Computed values

We ran PBE0-D3(BJ)//ωB97X-D3(BJ) on the gas-phase dissociative ionization e⁻ + Ru(OH)4 → Ru(OH)3⁺ + OH + 2 e⁻ (remark: not checked against measurements) and found that its thermochemical threshold energy at 0 K is 11.17 eV.
When dissociative electron capture by GeO to give Ge + O⁻ in the gas phase is calculated with r2SCAN-D4//ωB97X-D3(BJ) (remark: not checked against measurements; an atom's spin-orbit lowering may be too small), the thermochemical threshold energy at 0 K is 5.26 eV.
We ran r2SCAN-D4//ωB97X-D3(BJ) on the gas-phase dissociative ionization e⁻ + CF3CH2I → CF3 + CH2I⁺ + 2 e⁻ (parent molecule: 1,1,1-trifluoro-2-iodoethane) and found that its thermochemical threshold energy at 0 K is 12.27 eV.
We ran ωB97M-V//ωB97X-D3(BJ) on dissociative ionization of gaseous P(NH2)2 by electron impact to give P(NH2) + NH2⁺ + 2 e⁻ (remark: not checked against measurements; a ground state's spin is unsure) and found that its thermochemical threshold energy at 0 K is 14.50 eV.